Computed values

## antiferrodistortive STO, gold-on-titanium substitution, net magnetization 1 μB (q = -2), 0 μB (q = -3)
DFT-HSE06 results
remark: one charge is never the lowest (negative U); one vibration describes it poorly; depends on the cell's size; may include a distortion of the host itself; such barriers missed their lab check, and real ones can be far lower
height of the crossing point above the initial-state minimum in the configuration coordinate diagram, electron capture at q = -2: 0.29 eV
non-radiative electron-capture barrier by Marcus theory, starting from charge state -2: 0.05 eV
classical hole-capture energy barrier from the crossing of the configuration-coordinate curves, initial charge -3: 0.30 eV
hole capture barrier from Marcus theory (initial charge state -3): 0.06 eV

## InGaZnO4 (space group P2/m), Mg on Zn's site next to N on O's site, with its cations ordered, on the O site with 2 Ga + 2 Zn neighbours at a mean 1.99 Å, net spin 1 μB at charge +2 and 0 μB at charge +1, in a metastable form at charge +1
HISS results
remark: one charge is never the lowest (negative U); the pair isn't bound at some charges; such barriers missed their lab check, and real ones can be far lower
height of the crossing point above the initial-state minimum in the configuration coordinate diagram, electron capture at q = +2: 0.05 eV
non-radiative electron-capture barrier by Marcus theory, starting from charge state +2: 0.05 eV
classical hole-capture energy barrier from the crossing of the configuration-coordinate curves, initial charge +1: 0.09 eV
hole capture barrier from Marcus theory (initial charge state +1): 0.07 eV

## gallium(III) nitride (GaN), fluorine at an interstitial site complexed with a phosphorus-on-nitrogen substitution, net magnetization 1 μB (q = 0), 0 μB (q = -1)
HISS results
remark: one charge is never the lowest (negative U); such barriers missed their lab check, and real ones can be far lower
height of the crossing point above the initial-state minimum in the configuration coordinate diagram, electron capture at q = 0: 0.38 eV
non-radiative electron-capture barrier by Marcus theory, starting from charge state 0: 0.67 eV
classical hole-capture energy barrier from the crossing of the configuration-coordinate curves, initial charge -1: 0.25 eV
hole capture barrier from Marcus theory (initial charge state -1): 0.07 eV

## sinoite (disilicon dinitride oxide), iron-on-silicon substitution, net magnetization 5 μB (q = -1), 4 μB (q = -2)
DFT-HSE06 results
remark: such barriers missed their lab check, and real ones can be far lower
height of the crossing point above the initial-state minimum in the configuration coordinate diagram, electron capture at q = -1: 0.52 eV
non-radiative electron-capture barrier by Marcus theory, starting from charge state -1: 0.45 eV

## gallium(III) arsenide (GaAs), rhodium-on-gallium substitution, net magnetization 2 μB (q = 0), 3 μB (q = -1)
DFT-HSE06 results
remark: the spin is unsure; the carrier changes its orbital on the way; such barriers missed their lab check, and real ones can be far lower
height of the crossing point above the initial-state minimum in the configuration coordinate diagram, electron capture at q = 0: 0.47 eV
non-radiative electron-capture barrier by Marcus theory, starting from charge state 0: 0.50 eV
hole capture barrier from Marcus theory (initial charge state -1): 0.44 eV

## rutile SnO2 (space group P42/mnm), N on O's site, net spin 0 μB at charge +5 and 1 μB at charge +4
DFT-r2SCAN results
remark: it has rearranged away from the named sites; the same atoms are lower as another defect; an unsure charge correction; one charge would lose its carrier to a band; the carrier changes its orbital on the way; such barriers missed their lab check, and real ones can be far lower
classical hole-capture energy barrier from the crossing of the configuration-coordinate curves, initial charge +4: 0.70 eV

## 4H-silicon carbide (space group #186), nitrogen at an interstitial site complexed with a sulfur-on-carbon substitution, C_h site, net magnetic moment 1 μB at q = 0 and 0 μB at q = -1, not the lowest-energy form but a metastable one at q = -1
DD-r2SCAN results
remark: one charge is never the lowest (negative U); such barriers missed their lab check, and real ones can be far lower
height of the crossing point above the initial-state minimum in the configuration coordinate diagram, electron capture at q = 0: 0.01 eV
non-radiative electron-capture barrier by Marcus theory, starting from charge state 0: 0.03 eV

## aluminum nitride (AlN), hydrogen at an interstitial site complexed with an oxygen-on-nitrogen substitution, total magnetic moment 0 μB for q = +2 and 1 μB for q = +1, metastable configuration at q = +2
DFT-r2SCAN results
remark: one charge is never the lowest (negative U); the pair isn't bound at some charges; the carrier changes its orbital on the way; one vibration describes it poorly; from an extrapolated curve; such barriers missed their lab check, and real ones can be far lower
height of the crossing point above the initial-state minimum in the configuration coordinate diagram, electron capture at q = +2: 0.05 eV
non-radiative electron-capture barrier by Marcus theory, starting from charge state +2: 0.05 eV
hole capture barrier from Marcus theory (initial charge state +1): 0.01 eV

## monoclinic hafnia, oxygen vacancy complexed with a barium-on-hafnium substitution, O site type: 3 × Hf at mean 2.08 Å, spin polarization 1 μB at q = -1 and 0 μB at q = -2
DFT-r2SCAN results
remark: such barriers missed their lab check, and real ones can be far lower
height of the crossing point above the initial-state minimum in the configuration coordinate diagram, electron capture at q = -1: 0.13 eV
non-radiative electron-capture barrier by Marcus theory, starting from charge state -1: 0.13 eV

## hexagonal La2O3 (space group P-3m1), vanadium (V, which isn't a vacancy) on La's site, net spin 2 μB at charge 0 and 3 μB at charge -1
HISS results
remark: one vibration describes it poorly; the host also self-traps holes; such barriers missed their lab check, and real ones can be far lower
classical hole-capture energy barrier from the crossing of the configuration-coordinate curves, initial charge -1: 2.19 eV

## HfZrO4 (space group Pc), Si on Hf's site next to a vacancy of O, on the O site with 2 Hf + 1 Zr neighbours at a mean 2.11 Å, net spin 1 μB at charge +1 and 0 μB at charge 0, in a metastable form at charge +1
DD-r2SCAN results
remark: it has rearranged away from the named sites; one charge is never the lowest (negative U); the host also self-traps holes; such barriers missed their lab check, and real ones can be far lower
classical hole-capture energy barrier from the crossing of the configuration-coordinate curves, initial charge 0: 0.72 eV
hole capture barrier from Marcus theory (initial charge state 0): 0.49 eV

## C (space group Fd-3m), O on C's site next to a vacancy of C, net spin 3 μB at charge -1 and 2 μB at charge -2
DFT-r2SCAN results
remark: the spin is unsure; the carrier changes its orbital on the way; from an extrapolated curve; such barriers missed their lab check, and real ones can be far lower
height of the crossing point above the initial-state minimum in the configuration coordinate diagram, electron capture at q = -1: 0.03 eV

## β-Ga2O3 (space group C2/m), Sb on Ga's site, on the Ga site with 6 O neighbours at a mean 2.00 Å, net spin 1 μB at charge +1 and 0 μB at charge 0
DD-r2SCAN results
remark: one charge is never the lowest (negative U); from an extrapolated curve; such barriers missed their lab check, and real ones can be far lower
height of the crossing point above the initial-state minimum in the configuration coordinate diagram, electron capture at q = +1: 0.02 eV

## α-aluminum oxide, oxygen vacancy complexed with a gallium-on-aluminum substitution, net magnetization 0 μB (q = 0), 1 μB (q = -1)
DD-r2SCAN results
remark: from an extrapolated curve; such barriers missed their lab check, and real ones can be far lower
height of the crossing point above the initial-state minimum in the configuration coordinate diagram, electron capture at q = 0: 0.01 eV

## monoclinic zirconium dioxide, nickel-on-zirconium substitution, net magnetization 2 μB (q = 0), 1 μB (q = -1)
DD-r2SCAN results
remark: the same atoms are lower as another defect; the host also self-traps holes; from an extrapolated curve; such barriers missed their lab check, and real ones can be far lower
classical hole-capture energy barrier from the crossing of the configuration-coordinate curves, initial charge -1: 0.00 eV
hole capture barrier from Marcus theory (initial charge state -1): 0.00 eV

## wurtzite ZnO (space group P63mc), Na on Zn's site next to a vacancy of O, net spin 0 μB at charge +1 and 1 μB at charge 0
DFT-HSE06 results
remark: one charge is never the lowest (negative U); from an extrapolated curve; such barriers missed their lab check, and real ones can be far lower
height of the crossing point above the initial-state minimum in the configuration coordinate diagram, electron capture at q = +1: 0.19 eV
non-radiative electron-capture barrier by Marcus theory, starting from charge state +1: 0.20 eV
hole capture barrier from Marcus theory (initial charge state 0): 0.34 eV